Relaxed structures from a DFT study of these cases:
- a 2-atom Mn cluster on β-Si3N4(10-10) with 4.5 NH2 and 4.5 NH per nm²
- a single Mn adatom on β-Si3N4(10-10) with 4.5 NH2 and 4.5 NH per nm²
- a 3-atom Mn cluster on β-Si3N4(10-10) with 4.5 NH2 and 4.5 NH per nm²
- a 4-atom Mn cluster on β-Si3N4(10-10) with 4.5 NH2 and 4.5 NH per nm²
- a 5-atom Mn cluster on β-Si3N4(10-10) with 4.5 NH2 and 4.5 NH per nm²
- a 6-atom Mn cluster on β-Si3N4(10-10) with 4.5 NH2 and 4.5 NH per nm²

They can include metastable forms and reference structures, such as a clean host or a free molecule. Learned potentials proposed many of the starting structures, and made any amorphous part.

A slab (H30Mn5N54Si36, net moment 5 μB), relaxed in r2SCAN+rVV10 with the first 48 atoms held:
125
Lattice="11.5584 0 0 -1.5723 11.451 0 0 0 27.6" pbc="T T F"
H 10.956 0.417 2
H 8.768 2.326 2
H 6.58 4.234 2
H 4.391 6.142 2
H 2.203 8.051 2
H 0.014 9.96 2
H 4.838 0.961 3.159
H 2.649 2.87 3.159
H 0.461 4.778 3.159
H 9.831 6.686 3.159
H 7.642 8.595 3.159
H 5.454 10.504 3.159
Si 10.872 0.317 3.477
Si 8.683 2.225 3.477
Si 6.495 4.134 3.477
Si 4.306 6.042 3.477
Si 2.118 7.951 3.477
Si -0.071 9.859 3.477
N 5.232 0.477 3.956
N 9.247 0.663 3.975
N 3.044 2.386 3.956
N 7.058 2.571 3.975
N 0.855 4.294 3.956
N 4.87 4.48 3.975
N 10.225 6.203 3.956
N 2.681 6.388 3.975
N 8.037 8.111 3.956
N 0.493 8.297 3.975
N 5.848 10.02 3.956
N 9.863 10.205 3.975
N 0.355 1.511 4.179
N 9.725 3.42 4.179
N 7.536 5.328 4.179
N 5.348 7.237 4.179
N 3.159 9.145 4.179
N 0.971 11.054 4.179
Si 1.998 1.186 4.629
Si -0.19 3.095 4.629
Si 9.18 5.004 4.629
Si 6.991 6.912 4.629
Si 4.803 8.82 4.629
Si 2.614 10.729 4.629
Si 6.138 1.516 4.997
Si 3.95 3.425 4.997
Si 1.761 5.333 4.997
Si -0.427 7.242 4.997
Si 8.943 9.15 4.997
Si 6.754 11.059 4.997
N 7.255 0.595 5.947
N 5.074 2.515 5.946
N 2.879 4.415 5.95
N 0.684 6.321 5.943
N 10.058 8.238 5.948
N 7.873 10.139 5.947
N 2.096 1.268 6.355
N -0.078 3.186 6.358
N 9.297 5.096 6.362
N 7.111 7.014 6.361
N 4.916 8.93 6.355
N 2.715 10.812 6.351
Si 3.241 0.367 7.303
Si 1.054 2.281 7.312
Si 10.425 4.183 7.312
Si 8.247 6.112 7.309
Si 6.043 8.019 7.305
Si 3.849 9.917 7.315
Si 7.373 0.724 7.673
Si 5.19 2.637 7.674
Si 3.005 4.542 7.678
Si 0.815 6.454 7.666
Si 10.198 8.378 7.675
Si 8.008 10.278 7.67
N 9.019 0.401 8.133
N 6.841 2.314 8.149
N 2.452 6.122 8.141
N 0.276 8.032 8.132
N 4.655 4.229 8.163
N 9.652 9.962 8.163
N 4.151 1.437 8.264
N 1.959 3.346 8.296
N -0.23 5.251 8.309
N 9.164 7.165 8.297
N 6.974 9.069 8.275
N 4.76 10.98 8.293
N 0.14 1.264 8.389
N 9.526 3.156 8.397
N 7.346 5.08 8.391
N 5.129 6.994 8.369
N 2.95 8.889 8.391
N 0.774 10.789 8.382
Si 10.059 1.57 8.844
Si 7.887 3.501 8.823
Si 5.707 5.431 8.817
Si 3.486 7.314 8.842
Si -0.85 11.156 8.839
Si 1.31 9.215 8.859
H 0.104 4.817 9.161
H 9.451 6.77 9.181
H 4.104 1.324 9.284
H 2.114 3.064 9.266
H 6.907 8.948 9.274
H 4.463 11.079 9.261
N 9.841 1.338 10.538
N 3.356 7.052 10.544
N 1.022 9.06 10.548
N 7.676 3.382 10.579
N 5.64 5.296 10.574
N -0.828 11.152 10.599
H 9.236 0.622 10.909
H 8.158 2.542 10.901
H 4.795 5.792 10.89
H 2.622 6.448 10.888
H 0.966 8.125 10.923
H -0.521 10.237 10.943
H 6.424 5.781 11.004
H 9.839 11.416 11.003
H 8.134 4.153 11.06
H 3.517 7.815 11.187
H 1.559 9.658 11.181
Mn 2.31 0.985 11.342
H 10.366 1.826 11.251
Mn 5.541 3.216 11.282
Mn 4.79 0.858 12.1
Mn 3.308 2.94 12.6
Mn 2.919 0.7 13.983

A slab (H30Mn5N54Si36, net moment 3 μB), relaxed in r2SCAN+rVV10 with the first 48 atoms held:
125
Lattice="11.5584 0 0 -1.5723 11.451 0 0 0 27.6" pbc="T T F"
H 10.956 0.417 2
H 8.768 2.326 2
H 6.58 4.234 2
H 4.391 6.142 2
H 2.203 8.051 2
H 0.014 9.96 2
H 4.838 0.961 3.159
H 2.649 2.87 3.159
H 0.461 4.778 3.159
H 9.831 6.686 3.159
H 7.642 8.595 3.159
H 5.454 10.504 3.159
Si 10.872 0.317 3.477
Si 8.683 2.225 3.477
Si 6.495 4.134 3.477
Si 4.306 6.042 3.477
Si 2.118 7.951 3.477
Si -0.071 9.859 3.477
N 5.232 0.477 3.956
N 9.247 0.663 3.975
N 3.044 2.386 3.956
N 7.058 2.571 3.975
N 0.855 4.294 3.956
N 4.87 4.48 3.975
N 10.225 6.203 3.956
N 2.681 6.388 3.975
N 8.037 8.111 3.956
N 0.493 8.297 3.975
N 5.848 10.02 3.956
N 9.863 10.205 3.975
N 0.355 1.511 4.179
N 9.725 3.42 4.179
N 7.536 5.328 4.179
N 5.348 7.237 4.179
N 3.159 9.145 4.179
N 0.971 11.054 4.179
Si 1.998 1.186 4.629
Si -0.19 3.095 4.629
Si 9.18 5.004 4.629
Si 6.991 6.912 4.629
Si 4.803 8.82 4.629
Si 2.614 10.729 4.629
Si 6.138 1.516 4.997
Si 3.95 3.425 4.997
Si 1.761 5.333 4.997
Si -0.427 7.242 4.997
Si 8.943 9.15 4.997
Si 6.754 11.059 4.997
N 7.254 0.594 5.942
N 5.073 2.507 5.93
N 2.877 4.417 5.936
N 7.869 10.14 5.948
N 0.683 6.323 5.951
N 10.06 8.235 5.955
N 2.144 1.319 6.362
N -0.081 3.191 6.355
N 9.27 5.083 6.361
N 7.089 6.984 6.359
N 4.915 8.896 6.361
N 2.742 10.838 6.362
Si 3.254 0.393 7.317
Si 1.058 2.289 7.307
Si 10.414 4.184 7.305
Si 8.199 6.071 7.327
Si 6.022 7.959 7.327
Si 3.858 9.902 7.306
Si 5.244 2.658 7.639
Si 7.394 0.727 7.66
Si 3.009 4.59 7.653
Si 0.811 6.475 7.675
Si 10.179 8.366 7.685
Si 7.991 10.256 7.672
N 6.879 2.315 8.11
N 4.653 4.221 8.073
N 2.452 6.161 8.129
N 9.019 0.386 8.155
N 0.259 8.046 8.184
N 9.625 9.945 8.167
N 4.184 1.464 8.327
N 1.988 3.351 8.291
N -0.216 5.246 8.28
N 9.131 7.155 8.284
N 6.933 9.061 8.29
N 4.755 10.992 8.295
N 0.154 1.252 8.363
N 9.534 3.152 8.392
N 7.324 5.068 8.439
N 5.146 6.951 8.429
N 2.961 8.883 8.382
N 0.769 10.803 8.357
Si 10.08 1.571 8.826
Si 7.89 3.508 8.841
Si -0.859 11.128 8.845
Si 3.527 7.308 8.859
Si 1.334 9.236 8.851
H 4.649 0.942 9.065
Si 5.658 5.352 9.075
H 1.585 3.559 9.204
H 7.096 8.748 9.237
H 5.021 10.604 9.191
H -0.346 5.18 9.28
H 9.159 6.957 9.274
Mn 3.887 3.261 9.998
N 9.888 1.408 10.546
N -0.913 10.871 10.547
N 7.817 3.341 10.606
N 3.361 7.16 10.606
N 1.327 9.068 10.577
H 9.498 0.545 10.893
H 8.566 2.688 10.891
H 2.6 7.789 10.915
H 0.395 9.196 10.958
H 1.904 9.778 11.023
H 9.741 10.759 10.976
H 1.231 0.035 11.118
H 10.657 1.702 11.136
H 8.006 4.236 11.058
H 4.223 7.383 11.126
Mn 2.775 5.242 11.347
Mn 5.982 2.731 11.501
Mn 5.263 5.08 11.544
H 6.813 7.183 11.73
N 6.033 6.723 12.185
Mn 3.458 2.859 12.359
H 6.1 6.928 13.175

A slab (H30Mn5N54Si36, net moment 5 μB), relaxed in PBEsol with the first 48 atoms held:
125
Lattice="11.5584 0 0 -1.5723 11.451 0 0 0 27.6" pbc="T T F"
H 10.956 0.417 2
H 8.768 2.326 2
H 6.58 4.234 2
H 4.391 6.142 2
H 2.203 8.051 2
H 0.014 9.96 2
H 4.838 0.961 3.159
H 2.649 2.87 3.159
H 0.461 4.778 3.159
H 9.831 6.686 3.159
H 7.642 8.595 3.159
H 5.454 10.504 3.159
Si 10.872 0.317 3.477
Si 8.683 2.225 3.477
Si 6.495 4.134 3.477
Si 4.306 6.042 3.477
Si 2.118 7.951 3.477
Si -0.071 9.859 3.477
N 5.232 0.477 3.956
N 9.247 0.663 3.975
N 3.044 2.386 3.956
N 7.058 2.571 3.975
N 0.855 4.294 3.956
N 4.87 4.48 3.975
N 10.225 6.203 3.956
N 2.681 6.388 3.975
N 8.037 8.111 3.956
N 0.493 8.297 3.975
N 5.848 10.02 3.956
N 9.863 10.205 3.975
N 0.355 1.511 4.179
N 9.725 3.42 4.179
N 7.536 5.328 4.179
N 5.348 7.237 4.179
N 3.159 9.145 4.179
N 0.971 11.054 4.179
Si 1.998 1.186 4.629
Si -0.19 3.095 4.629
Si 9.18 5.004 4.629
Si 6.991 6.912 4.629
Si 4.803 8.82 4.629
Si 2.614 10.729 4.629
Si 6.138 1.516 4.997
Si 3.95 3.425 4.997
Si 1.761 5.333 4.997
Si -0.427 7.242 4.997
Si 8.943 9.15 4.997
Si 6.754 11.059 4.997
N 7.255 0.596 5.95
N 7.872 10.144 5.946
N 5.077 2.52 5.958
N 2.889 4.422 5.956
N 0.684 6.324 5.952
N 10.059 8.24 5.954
N 2.1 1.262 6.36
N -0.075 3.177 6.364
N 9.316 5.097 6.364
N 7.12 7.011 6.365
N 4.933 8.939 6.364
N 2.717 10.807 6.362
Si 3.242 0.368 7.326
Si 1.062 2.273 7.329
Si 10.443 4.186 7.326
Si 8.269 6.117 7.312
Si 6.07 8.039 7.312
Si 3.862 9.923 7.331
Si 7.384 0.727 7.676
Si 5.192 2.64 7.693
Si 3.005 4.551 7.689
Si 0.812 6.471 7.68
Si 10.196 8.391 7.686
Si 8.02 10.292 7.671
N 9.033 0.417 8.131
N 2.458 6.143 8.135
N 6.847 2.312 8.156
N 4.671 4.25 8.199
N 0.274 8.055 8.158
N 9.649 9.972 8.168
N 4.151 1.443 8.294
N 1.963 3.353 8.303
N -0.234 5.27 8.335
N 9.163 7.171 8.341
N 7.004 9.069 8.307
N 4.779 10.981 8.309
N 0.165 1.258 8.428
N 9.545 3.165 8.428
N 7.367 5.066 8.381
N 5.159 7.007 8.388
N 2.979 8.89 8.43
N 0.788 10.799 8.426
Si 7.896 3.494 8.839
Si 5.746 5.452 8.836
Si 3.517 7.301 8.846
Si 10.082 1.573 8.866
Si 1.337 9.217 8.899
Si -0.843 11.13 8.908
H 9.633 6.643 9.083
H 0.09 4.854 9.216
H 7.318 8.649 9.181
H 4.032 1.406 9.328
H 2.069 3.146 9.316
H 4.526 11.052 9.3
N 9.781 1.389 10.574
N 7.64 3.303 10.597
N 5.756 5.604 10.62
N 3.356 6.937 10.586
N 1.295 8.895 10.606
N -0.878 10.841 10.61
H 8.211 2.45 10.838
H 2.402 7.286 10.841
H 9.434 0.48 10.881
H 5.871 6.594 10.872
Mn 3.825 4.845 10.996
H 0.353 9.102 10.968
Mn 5.538 2.769 11.109
H 8.123 4.044 11.123
H 6.476 5.066 11.103
H 1.928 9.527 11.127
H 9.772 10.835 11.071
H 10.493 1.739 11.221
H 3.981 7.513 11.166
H -0.224 11.427 11.155
Mn 3.298 2.501 11.727
Mn 4.6 0.578 11.928
Mn 1.729 4.128 11.958

A slab (H30Mn5N54Si36, net moment 5 μB), relaxed in rev-vdW-DF2 with the first 48 atoms held:
125
Lattice="11.5584 0 0 -1.5723 11.451 0 0 0 27.6" pbc="T T F"
H 10.956 0.417 2
H 8.768 2.326 2
H 6.58 4.234 2
H 4.391 6.142 2
H 2.203 8.051 2
H 0.014 9.96 2
H 4.838 0.961 3.159
H 2.649 2.87 3.159
H 0.461 4.778 3.159
H 9.831 6.686 3.159
H 7.642 8.595 3.159
H 5.454 10.504 3.159
Si 10.872 0.317 3.477
Si 8.683 2.225 3.477
Si 6.495 4.134 3.477
Si 4.306 6.042 3.477
Si 2.118 7.951 3.477
Si -0.071 9.859 3.477
N 5.232 0.477 3.956
N 9.247 0.663 3.975
N 3.044 2.386 3.956
N 7.058 2.571 3.975
N 0.855 4.294 3.956
N 4.87 4.48 3.975
N 10.225 6.203 3.956
N 2.681 6.388 3.975
N 8.037 8.111 3.956
N 0.493 8.297 3.975
N 5.848 10.02 3.956
N 9.863 10.205 3.975
N 0.355 1.511 4.179
N 9.725 3.42 4.179
N 7.536 5.328 4.179
N 5.348 7.237 4.179
N 3.159 9.145 4.179
N 0.971 11.054 4.179
Si 1.998 1.186 4.629
Si -0.19 3.095 4.629
Si 9.18 5.004 4.629
Si 6.991 6.912 4.629
Si 4.803 8.82 4.629
Si 2.614 10.729 4.629
Si 6.138 1.516 4.997
Si 3.95 3.425 4.997
Si 1.761 5.333 4.997
Si -0.427 7.242 4.997
Si 8.943 9.15 4.997
Si 6.754 11.059 4.997
N 7.253 0.594 5.955
N 5.075 2.519 5.963
N 2.889 4.422 5.96
N 0.684 6.323 5.956
N 10.056 8.236 5.958
N 7.869 10.138 5.952
N 2.101 1.265 6.364
N -0.077 3.179 6.367
N 9.309 5.095 6.367
N 7.116 7.012 6.369
N 4.921 8.931 6.367
N 2.716 10.811 6.367
Si 3.243 0.373 7.335
Si 1.064 2.279 7.335
Si 10.443 4.191 7.334
Si 8.27 6.12 7.32
Si 6.066 8.039 7.318
Si 3.861 9.926 7.34
Si 7.393 0.738 7.684
Si 5.202 2.653 7.7
Si 3.016 4.561 7.695
Si 0.82 6.48 7.686
Si 10.206 8.401 7.69
Si 8.027 10.302 7.676
N 9.044 0.429 8.141
N 2.469 6.155 8.139
N 6.858 2.326 8.163
N 4.682 4.261 8.214
N 0.287 8.07 8.157
N 9.661 9.985 8.163
N 4.158 1.452 8.301
N 1.978 3.356 8.306
N -0.22 5.272 8.33
N 9.166 7.185 8.328
N 6.991 9.091 8.301
N 4.779 10.993 8.316
N 7.376 5.081 8.409
N 5.164 7.021 8.417
N 0.175 1.272 8.451
N 9.553 3.176 8.452
N 2.985 8.905 8.46
N 0.795 10.814 8.456
Si 10.09 1.583 8.891
Si 7.905 3.504 8.861
Si 5.755 5.465 8.859
Si 3.518 7.312 8.868
Si 1.338 9.228 8.922
Si -0.841 11.14 8.926
H 9.462 6.779 9.215
H 4.033 1.406 9.328
H 2.059 3.15 9.317
H 0.006 4.925 9.267
H 7.074 8.845 9.285
H 4.546 11.04 9.312
N 9.79 1.381 10.597
N 7.643 3.314 10.623
N 5.749 5.596 10.649
N 3.351 6.936 10.608
N 1.273 8.883 10.626
N -0.913 10.828 10.626
H 9.431 0.479 10.907
H 8.187 2.456 10.874
H 5.851 6.583 10.917
H 2.391 7.245 10.863
H 0.329 9.05 10.992
Mn 3.795 4.816 11.109
H 6.482 5.075 11.126
H 9.729 10.773 11.062
H 8.139 4.045 11.152
H 3.954 7.523 11.2
H 1.897 9.491 11.18
H -0.29 11.401 11.211
H 10.488 1.736 11.256
Mn 5.541 2.729 11.255
Mn 3.264 2.451 11.847
Mn 1.609 4.085 12.023
Mn 4.63 0.489 12.069

A slab (H30Mn5N54Si36, net moment 13 μB), relaxed in PBEsol with the first 48 atoms held:
125
Lattice="11.5584 0 0 -1.5723 11.451 0 0 0 27.6" pbc="T T F"
H 10.956 0.417 2
H 8.768 2.326 2
H 6.58 4.234 2
H 4.391 6.142 2
H 2.203 8.051 2
H 0.014 9.96 2
H 4.838 0.961 3.159
H 2.649 2.87 3.159
H 0.461 4.778 3.159
H 9.831 6.686 3.159
H 7.642 8.595 3.159
H 5.454 10.504 3.159
Si 10.872 0.317 3.477
Si 8.683 2.225 3.477
Si 6.495 4.134 3.477
Si 4.306 6.042 3.477
Si 2.118 7.951 3.477
Si -0.071 9.859 3.477
N 5.232 0.477 3.956
N 9.247 0.663 3.975
N 3.044 2.386 3.956
N 7.058 2.571 3.975
N 0.855 4.294 3.956
N 4.87 4.48 3.975
N 10.225 6.203 3.956
N 2.681 6.388 3.975
N 8.037 8.111 3.956
N 0.493 8.297 3.975
N 5.848 10.02 3.956
N 9.863 10.205 3.975
N 0.355 1.511 4.179
N 9.725 3.42 4.179
N 7.536 5.328 4.179
N 5.348 7.237 4.179
N 3.159 9.145 4.179
N 0.971 11.054 4.179
Si 1.998 1.186 4.629
Si -0.19 3.095 4.629
Si 9.18 5.004 4.629
Si 6.991 6.912 4.629
Si 4.803 8.82 4.629
Si 2.614 10.729 4.629
Si 6.138 1.516 4.997
Si 3.95 3.425 4.997
Si 1.761 5.333 4.997
Si -0.427 7.242 4.997
Si 8.943 9.15 4.997
Si 6.754 11.059 4.997
N 7.254 0.598 5.948
N 7.873 10.146 5.945
N 5.072 2.512 5.952
N 2.878 4.42 5.955
N 0.691 6.33 5.954
N 10.061 8.242 5.952
N 2.105 1.263 6.362
N -0.063 3.182 6.367
N 9.308 5.093 6.371
N 7.12 7.002 6.367
N 4.938 8.924 6.366
N 2.722 10.806 6.357
Si 3.243 0.357 7.322
Si 1.065 2.269 7.329
Si 10.445 4.187 7.324
Si 8.258 6.111 7.323
Si 6.063 8.015 7.325
Si 3.863 9.915 7.322
Si 7.384 0.734 7.673
Si 5.192 2.634 7.684
Si 3.004 4.557 7.686
Si 0.825 6.478 7.685
Si 10.196 8.388 7.684
Si 8.009 10.28 7.671
N 9.03 0.412 8.127
N 4.653 4.228 8.149
N 6.852 2.323 8.153
N 2.463 6.143 8.169
N 0.274 8.056 8.157
N 9.642 9.967 8.163
N 4.148 1.436 8.288
N 1.95 3.36 8.326
N -0.227 5.268 8.342
N 9.172 7.16 8.347
N 7.004 9.051 8.319
N 4.784 10.979 8.292
N 0.17 1.253 8.431
N 9.551 3.155 8.417
N 7.359 5.076 8.418
N 5.171 6.975 8.406
N 2.977 8.887 8.408
N 0.785 10.791 8.419
Si 7.906 3.497 8.84
Si 5.713 5.395 8.84
Si 10.083 1.562 8.857
Si 3.532 7.314 8.883
Si 1.345 9.212 8.9
Si -0.843 11.118 8.902
H 9.688 6.606 9.04
H 0.211 4.765 9.119
H 7.414 8.567 9.121
H 2.23 2.987 9.244
H 4.169 1.309 9.316
H 4.615 10.968 9.304
N 9.795 1.359 10.566
N 7.751 3.372 10.612
N 5.585 5.163 10.603
N 3.505 7.051 10.604
N 1.294 8.907 10.604
N -0.881 10.834 10.606
H 9.335 0.498 10.859
H 8.358 2.563 10.888
H 4.659 5.588 10.87
H 2.557 7.249 10.964
H 0.347 9.095 10.959
H 8.181 4.192 11.058
H 6.286 5.734 11.094
H 4.127 7.704 11.094
H 1.92 9.531 11.134
H 9.776 10.876 11.077
H 10.514 1.634 11.236
H -0.17 11.332 11.16
Mn 5.781 3.192 11.393
Mn 5.409 0.756 11.738
Mn 3.471 2.346 11.761
Mn 3.641 0.548 13.511
Mn 5.223 2.481 13.678

A slab (H30Mn5N54Si36, net moment 13 μB), relaxed in rev-vdW-DF2 with the first 48 atoms held:
125
Lattice="11.5584 0 0 -1.5723 11.451 0 0 0 27.6" pbc="T T F"
H 10.956 0.417 2
H 8.768 2.326 2
H 6.58 4.234 2
H 4.391 6.142 2
H 2.203 8.051 2
H 0.014 9.96 2
H 4.838 0.961 3.159
H 2.649 2.87 3.159
H 0.461 4.778 3.159
H 9.831 6.686 3.159
H 7.642 8.595 3.159
H 5.454 10.504 3.159
Si 10.872 0.317 3.477
Si 8.683 2.225 3.477
Si 6.495 4.134 3.477
Si 4.306 6.042 3.477
Si 2.118 7.951 3.477
Si -0.071 9.859 3.477
N 5.232 0.477 3.956
N 9.247 0.663 3.975
N 3.044 2.386 3.956
N 7.058 2.571 3.975
N 0.855 4.294 3.956
N 4.87 4.48 3.975
N 10.225 6.203 3.956
N 2.681 6.388 3.975
N 8.037 8.111 3.956
N 0.493 8.297 3.975
N 5.848 10.02 3.956
N 9.863 10.205 3.975
N 0.355 1.511 4.179
N 9.725 3.42 4.179
N 7.536 5.328 4.179
N 5.348 7.237 4.179
N 3.159 9.145 4.179
N 0.971 11.054 4.179
Si 1.998 1.186 4.629
Si -0.19 3.095 4.629
Si 9.18 5.004 4.629
Si 6.991 6.912 4.629
Si 4.803 8.82 4.629
Si 2.614 10.729 4.629
Si 6.138 1.516 4.997
Si 3.95 3.425 4.997
Si 1.761 5.333 4.997
Si -0.427 7.242 4.997
Si 8.943 9.15 4.997
Si 6.754 11.059 4.997
N 7.254 0.598 5.953
N 5.073 2.513 5.956
N 2.878 4.42 5.959
N 0.689 6.327 5.959
N 10.057 8.238 5.956
N 7.868 10.14 5.95
N 2.104 1.263 6.366
N -0.067 3.181 6.369
N 9.304 5.091 6.374
N 7.115 7.001 6.371
N 4.928 8.918 6.369
N 2.719 10.807 6.362
Si 3.245 0.363 7.332
Si 1.067 2.275 7.336
Si 10.447 4.191 7.331
Si 8.26 6.115 7.331
Si 6.061 8.017 7.331
Si 3.864 9.918 7.331
Si 7.392 0.744 7.681
Si 5.202 2.646 7.689
Si 3.014 4.567 7.693
Si 0.833 6.486 7.693
Si 10.206 8.398 7.688
Si 8.017 10.292 7.677
N 9.041 0.425 8.135
N 6.862 2.336 8.165
N 4.666 4.243 8.158
N 2.474 6.155 8.176
N 0.285 8.07 8.158
N 9.655 9.982 8.16
N 4.157 1.446 8.293
N 1.965 3.364 8.324
N -0.219 5.275 8.336
N 9.168 7.179 8.337
N 6.99 9.076 8.312
N 4.782 10.993 8.299
N 9.562 3.167 8.442
N 7.371 5.09 8.447
N 5.18 6.992 8.44
N 2.986 8.902 8.439
N 0.181 1.267 8.457
N 0.795 10.807 8.451
Si 10.092 1.573 8.88
Si 7.916 3.508 8.864
Si 5.722 5.407 8.865
Si 3.536 7.324 8.908
Si 1.348 9.221 8.922
Si -0.839 11.128 8.921
H 0.111 4.848 9.202
H 9.55 6.717 9.163
H 7.212 8.725 9.242
H 4.16 1.318 9.317
H 2.173 3.039 9.276
H 4.63 10.964 9.313
N 9.809 1.355 10.59
N 7.762 3.384 10.642
N 5.595 5.164 10.631
N 3.495 7.046 10.63
N 1.275 8.892 10.623
N -0.91 10.82 10.622
H 9.333 0.504 10.888
H 8.365 2.584 10.932
H 4.673 5.571 10.909
H 2.546 7.192 10.995
H 0.329 9.054 10.982
H 8.181 4.21 11.088
H 6.294 5.733 11.126
H 4.098 7.699 11.144
H 9.737 10.818 11.073
H 1.9 9.488 11.181
H -0.228 11.313 11.211
H 10.531 1.621 11.26
Mn 5.772 3.169 11.452
Mn 5.389 0.696 11.806
Mn 3.424 2.321 11.834
Mn 3.593 0.491 13.59
Mn 5.206 2.448 13.785

A slab (H30Mn6N54Si36, net moment 28 μB), relaxed in r2SCAN+rVV10 with the first 48 atoms held:
126
Lattice="11.5584 0 0 -1.5723 11.451 0 0 0 27.6" pbc="T T F"
H 10.956 0.417 2
H 8.768 2.326 2
H 6.58 4.234 2
H 4.391 6.142 2
H 2.203 8.051 2
H 0.014 9.96 2
H 4.838 0.961 3.159
H 2.649 2.87 3.159
H 0.461 4.778 3.159
H 9.831 6.686 3.159
H 7.642 8.595 3.159
H 5.454 10.504 3.159
Si 10.872 0.317 3.477
Si 8.683 2.225 3.477
Si 6.495 4.134 3.477
Si 4.306 6.042 3.477
Si 2.118 7.951 3.477
Si -0.071 9.859 3.477
N 5.232 0.477 3.956
N 9.247 0.663 3.975
N 3.044 2.386 3.956
N 7.058 2.571 3.975
N 0.855 4.294 3.956
N 4.87 4.48 3.975
N 10.225 6.203 3.956
N 2.681 6.388 3.975
N 8.037 8.111 3.956
N 0.493 8.297 3.975
N 5.848 10.02 3.956
N 9.863 10.205 3.975
N 0.355 1.511 4.179
N 9.725 3.42 4.179
N 7.536 5.328 4.179
N 5.348 7.237 4.179
N 3.159 9.145 4.179
N 0.971 11.054 4.179
Si 1.998 1.186 4.629
Si -0.19 3.095 4.629
Si 9.18 5.004 4.629
Si 6.991 6.912 4.629
Si 4.803 8.82 4.629
Si 2.614 10.729 4.629
Si 6.138 1.516 4.997
Si 3.95 3.425 4.997
Si 1.761 5.333 4.997
Si -0.427 7.242 4.997
Si 8.943 9.15 4.997
Si 6.754 11.059 4.997
N 5.059 2.501 5.946
N 2.881 4.424 5.94
N 0.699 6.326 5.941
N 10.056 8.223 5.947
N 7.255 0.597 5.952
N 7.871 10.14 5.952
N 2.103 1.273 6.358
N -0.064 3.212 6.369
N 9.278 5.095 6.357
N 7.093 7.002 6.353
N 4.908 8.912 6.354
N 2.719 10.82 6.354
Si 3.229 0.354 7.311
Si 1.037 2.258 7.306
Si 10.396 4.175 7.306
Si 8.211 6.087 7.311
Si 6.031 7.994 7.308
Si 3.843 9.903 7.308
Si 7.382 0.732 7.683
Si 5.191 2.636 7.671
Si 3.026 4.562 7.657
Si 0.827 6.479 7.659
Si 10.182 8.362 7.673
Si 7.997 10.275 7.683
N 6.821 2.311 8.147
N 4.642 4.217 8.137
N 2.459 6.13 8.142
N 0.265 8.032 8.141
N 9.638 9.933 8.15
N 9.024 0.406 8.172
N 4.119 1.45 8.286
N 1.961 3.344 8.309
N -0.219 5.243 8.309
N 9.164 7.129 8.285
N 6.957 9.056 8.281
N 4.755 10.977 8.281
N 0.142 1.238 8.379
N 9.501 3.157 8.379
N 7.323 5.068 8.392
N 5.132 6.96 8.372
N 2.933 8.877 8.37
N 0.76 10.791 8.389
Si 10.078 1.6 8.876
Si 7.868 3.487 8.869
Si 5.691 5.388 8.866
Si 3.512 7.323 8.855
Si 1.299 9.22 8.866
Si -0.882 11.118 8.868
H 2.48 2.792 8.997
H 10.727 5.664 9.014
H 4.165 1.248 9.279
H 9.004 7.103 9.287
H 6.905 8.925 9.281
H 4.726 10.826 9.279
Mn 0.899 4.321 10.019
N 10.013 1.517 10.63
N 7.794 3.198 10.56
N 5.539 5.22 10.555
N 3.451 7.251 10.618
N 1.17 9.045 10.557
N -1.147 10.999 10.561
H 10.338 0.593 10.925
H 9.052 1.699 10.929
H 6.867 3.14 10.96
H 4.803 4.655 10.972
H 4.375 7.034 10.989
H 3.09 8.131 10.985
H 0.686 8.252 10.973
H -1.093 10.07 10.958
H 0.95 0.201 11.142
H 8.38 3.8 11.139
H 6.302 5.4 11.188
H 1.238 9.831 11.184
Mn 2.185 5.801 11.747
Mn -0.349 2.9 11.836
Mn 2.462 3.014 11.864
Mn -0.615 5.7 11.852
Mn 0.961 4.409 13.725
